Calculated properties

DFT (r2SCAN) run on H_O (one H on an O site) in amorphous In-Al-Zn oxide with In:Al:Zn = 3:1:2, charge: -1, H–In bond: 1.74 Å, nearest O to H: 2.54 Å (remark: a learned potential made the glass; this method's wavenumbers just missed their lab check) finished: highest hydrogen mode frequency, harmonic = 1740 cm-1, Bader charge of the hydrogen atom = -0.39 e
PBEsol on r²SCAN+rVV10 geometries run on shorted FeCAP made of (001)-oriented Pca21 Hf0.5Zr0.5O2 and (111)-oriented, titanium-terminated TiN electrodes, thickness 8 cation planes, ordered alloy, rock-salt TiN strained to the film's in-plane lattice, abrupt single-domain, P relative to the cubic fluorite reference, Ta in place of the metal of the top interface's first electrode plane, P oriented away from the top interface (remark: the same calculation in HSE06 missed its lab check; the film became distorted at an interface) finished: n-type SBH (polarization away from the interface) = 0.82 eV, electron Schottky barrier height with polarization pointing toward the interface = 0.32 eV, hole SBH at the interface on the tail side of the polarization vector = 3.19 eV, EF − EV at the interface that the polarisation points towards = 3.69 eV
PBEsol on HSE06 geometries run on monoclinic HfO2 (P21/c), W on Hf's site next to interstitial H, charge -1, spin 1, about C1 symmetry, nucleus: O with 2 Hf at 2.04 to 2.06 Å and 1 W at 2.18 Å, 2.18 Å from the atom with the most spin (remark: the sign means little, as η is near 1) finished: ¹⁷O nuclear quadrupole coupling e²Qq/h = 1.51 MHz
ωB97M-V//ωB97X-D3(BJ) run on the gas-phase oxygen transfer RhH(CO)3 + N2O → RhH(O)(CO)3 + N2 (remark: this method missed its lab check on activation energies; part of the path wasn't followed, so the barrier may be higher; a far lower saddle may exist) finished: activation enthalpy ΔH‡ at 298 K for the singlet pathway from isolated reactants = 192.6 kJ/mol
rev-vdW-DF2 run on pristine NiAl(110), ordered monolayer of the carboxylic acid C12H24O3 (R-COOH → RCOO* + ½ H2, R = 11-hydroxyundecyl), coverage 4.33 molecules nm⁻², 1 per surface cell (remark: this kind of calculation missed its lab check; such tilts were far too large) finished: inclination of the molecular tails to the surface normal = 40 °
rev-vdW-DF2//r²SCAN+rVV10 run on Ge(110), with one H on each top Ge atom, etch step (*Ge)(*GeH)2Ge(OCH3) + H2O(g) → (*Ge)(*GeH)Ge(OCH3)(OH) + *GeH2 (H2O breaking the Ge-Ge chain bond), 1.36 nm² cell (remark: not checked against measurements) finished: energy change on adsorption of the intact reactant (negative if bound) = -0.25 eV, energy change on forming the product from the separated reactants = 0.98 eV
binary-encounter-Bethe (BEB) theory on G0W0 levels//ωB97X-D3(BJ) run on gaseous SiH2(OH)2, name: dihydroxysilane (remark: not checked against measurements) finished: total ionization cross section at an incident electron energy of 15 eV = 0.557 Å², total ionization cross section at an incident electron energy of 20 eV = 2.10 Å², total ionization cross section at an incident electron energy of 30 eV = 4.55 Å², total ionization cross section at an incident electron energy of 50 eV = 6.75 Å², total ionization cross section at an incident electron energy of 70 eV = 7.38 Å², total ionization cross section at an incident electron energy of 100 eV = 7.38 Å²
HSE06-D3(BJ)//r²SCAN+rVV10 run on α-cristobalite SiO2(101) with 4.9 single silanols per nm², etch step (*CH2)SiF3 + HCl(g) → *CH3 + SiClF3(g) (HCl breaking the last Si-C back bond), 1.63 nm² cell (remark: r2SCAN+rVV10 missed its lab check on barriers) finished: activation energy from the adsorbed state = 2.18 eV, transition-state energy relative to the separated reactants = 1.71 eV, reverse barrier from the adsorbed products = 2.40 eV